- Sc6GaN7 in C2/m, S substitutional on N (site 4 of 4), 1-in-21 replacement: r2SCAN substitution energy E_sub 1.35 eV